Calculated properties

Calculations on Na2AgZnF8 (sodium silver zinc fluoride) (space group P-1, #2) with DFT (r2SCAN) yield a volume of 13.5 Å³/atom.
Calculations on Na6CoSe4 (sodium cobalt selenide) (space group P63mc, #186) with DFT (r2SCAN) yield a mean electron mass of 7.10 m_e.
With r2SCAN+rVV10, we obtain for Co(C10H8N2)(C2O4) (space group C2, #5) a mean electron mass of 6.10 m_e.
Calculations on YNi3ZnAl intermetallic (space group P2/m, #10) with DFT (r2SCAN) yield a volume of 14.5 Å³/atom.
Calculations on Pt4B3 (platinum boride) (space group C2/c, #15) with DFT (r2SCAN) yield an absorption of a small sphere in water (400 to 700 nm) of 15 μm²/μm³ and an absorption of a small sphere in water (700 to 1350 nm) of 4.5 μm²/μm³.
Calculations on BaMnO4 (barium manganese oxide) (space group P212121, #19) with r2SCAN+U yield a mean electron mass of 11.00 m_e.
With r2SCAN+U+rVV10, we obtain for CsPb2CrBr8 (cesium lead chromium bromide) (space group P-1, #2) a mean Bader charge (Cs) of 0.87 e, a mean Bader charge (Pb) of 1.21 e, a mean Bader charge (Cr) of 1.49 e and a mean Bader charge (Br) of -0.60 e.
With r2SCAN+U, we obtain for Cs2KMo3F12 (space group R-3m) an electron mass (in the ab plane) of 0.94 m_e and an electron mass (along c) of 28 m_e.
With DFT (r2SCAN), we obtain for Ta3MoCo2 intermetallic (space group Fmm2, #42) a permittivity at 633 nm (ε1) of 0.42 and a permittivity at 633 nm (ε2) of 31.
Calculations on Na2Tl3Br5 (space group C2/m) with r2SCAN+rVV10 yield a mean Bader basin volume (Na) of 9.9 Å³, a mean Bader basin volume (Tl) of 31.8 Å³ and a mean Bader basin volume (Br) of 39.8 Å³.
With hybrid DFT (HSE06), we obtain for NaPtAlO4 (sodium platinum aluminum oxide) (space group Imma, #74) a calculated band gap of 3.66 eV.
Calculations on Ba2NiAs3 (space group Fmmm) with r2SCAN+rVV10 yield an electrons per atom (filled shells, As 4p) of 4.1 and a band centre from the Fermi level (filled shells, As 4p) of -2.65 eV.
Calculations on BiPt3O8 (space group P63mc) with DFT (r2SCAN) yield an interband ε2 (0.5 eV) of 6.4, an interband ε2 (0.75 eV) of 1.4, an interband ε2 (1 eV) of 3.6, an interband ε2 (1.25 eV) of 3.1, an interband ε2 (1.5 eV) of 3.6 and an interband ε2 (2 eV) of 1.2.
Calculations on O6 Pb3 S1 (space group Cmcm, #63) with r2SCAN+rVV10 yield a mean Bader basin volume (Pb) of 25.9 Å³, a mean Bader basin volume (S) of 3.5 Å³ and a mean Bader basin volume (O) of 15.6 Å³.
With r2SCAN+rVV10, we obtain for Pb2DyUS6 (lead dysprosium uranium sulfide) (space group R3, #146) (remark: 4f levels left out) a calculated least direct gap of 1.41 eV and a calculated band gap with spin-orbit coupling of 1.13 eV.
Calculations on ordered SiTe0.5Se1.5 (space group Cm, #8) with r2SCAN+rVV10 shifted to the HSE06 gap yield a refractive index at 589 nm (at 13° from a) of 2.33, a refractive index at 589 nm (at 45° from c) of 2.53 and a refractive index at 589 nm (along b) of 2.73.
Calculations on Er2Fe12P7 (erbium iron phosphide) (space group Pm, #6) with DFT (r2SCAN) yield an electrons per atom (filled shells, Er 5d) of 2.5, an electrons per atom (filled shells, Fe 3d) of 6.8, a band centre from the Fermi level (filled shells, Fe 3d) of -2.79 eV, an electrons per atom (filled shells, P 3p) of 3.9 and a band centre from the Fermi level (filled shells, P 3p) of -5.29 eV.
Calculations on Rb2YPaSe4 (rubidium yttrium protactinium selenide) (space group P2/m, #10) with r2SCAN+rVV10 yield a states at the Fermi level per eV per atom of its element (Y 4d) of 0.32, a states at the Fermi level per eV per atom of its element (Pa 6d) of 0.71, a states at the Fermi level per eV per atom of its element (Pa 5f) of 2.05 and a states at the Fermi level per eV per atom of its element (Se 4p) of 0.035.
Calculations on Sr8Mn3N9 (space group P21/c) with DFT (r2SCAN) yield an energy above hull of 4 meV/atom, a cohesive energy of 4.25 eV/atom and a density of 4.54 g/cm³.
Calculations on La2PdZn5 (space group Cmcm) with DFT (r2SCAN) yield an interband ε2 (3 eV) of 10 and an interband ε2 (5 eV) of 7.6.
With DFT (r2SCAN), we obtain for SrWON2 (space group P1) a volume of 12.9 Å³/atom.
Calculations on SrGa2P2 (strontium gallium phosphide) (space group P2/m, #10) with r2SCAN + SOC yield a valence spin splitting of 0.00 meV, a valence spin splitting coefficient α of 0.00 eV Å, a conduction spin splitting of 0.00 meV and a conduction spin splitting coefficient α of 0.00 eV Å.
With DFT (r2SCAN), we obtain for Ba4Au intermetallic (space group Pm-3m, #221) a reflectance (450 nm) of 54 %, a reflectance (550 nm) of 60 %, a reflectance (633 nm) of 67 % and a reflectance (650 nm) of 66 %.
With DFT (r2SCAN), we obtain for BaMg2O3 (barium magnesium oxide) (space group Immm, #71) a quadrupole coupling size (Mg) of 1.16 MHz and a highest NQR line (Mg) of 0.338 MHz.
With DFT (r2SCAN), we obtain for Sb-121 Mossbauer data on F1 Mn1 Sb1 Sr1 (space group P4/nmm, #129) an isomer shift against InSb (Sb) of 1.43 mm/s, a quadrupole coupling (Sb) of 1.72 mm/s, a field gradient Vzz (Sb) of -3.92 ×10²¹ V/m² and a field gradient's asymmetry (Sb) of 0.00.
Calculations on CaWO4 (calcium tungsten oxide) (space group I41/amd, #141) with r2SCAN + SOC yield a valence spin splitting of 0.00 meV, a valence spin splitting coefficient α of 0.00 eV Å, a conduction spin splitting of 0.00 meV and a conduction spin splitting coefficient α of 0.00 eV Å.
Calculations on Ca4RuO6 (calcium ruthenium oxide) (space group R-3c, #167) with DFT (r2SCAN) yield an electron mass (in the ab plane) of 5.3 m_e and an electron mass (along c) of 6.8 m_e.
Calculations on Cu2RuO5 (copper ruthenium oxide) (space group C2/m, #12) with DFT (r2SCAN) yield a gap slope with pressure of -22.2 meV/GPa, a calculated gap slope with log volume of 0.82 eV, a calculated least direct gap slope with log volume of 0.62 eV, a log moment slope with log volume of -0.06 and a hydrostatic bulk modulus of 37.0 GPa.
Calculations on MnCu5Au6 (space group P2/m) with DFT (r2SCAN) yield a states at the Fermi level of 0.30 per eV per atom.
With DFT (r2SCAN), we obtain for KNaPtF6 (potassium sodium platinum fluoride) (space group P312, #149) a nearest neighbours (Pt–F) of 1.95 Å, a nearest neighbours (Na–F) of 2.29 Å and a nearest neighbours (K–F) of 2.65 Å.
With r2SCAN+U, we obtain for AgCrF6 (silver chromium fluoride) (space group P-1, #2) a Curie temperature of 143 K, a mean field temperature of 238 K, a Curie Weiss temperature of -210 K, a magnon bandwidth of 124 meV, a spin wave stiffness of 368 meV Å² and an exchange stiffness of 1.4 pJ/m.
With r2SCAN+U, we obtain for Sr3Mn2RuO9 (strontium manganese ruthenium oxide) (space group P-3m1, #164) a reflectance (450 nm) of 24 %, a reflectance (550 nm) of 23 %, a reflectance (633 nm) of 22 % and a reflectance (650 nm) of 22 %.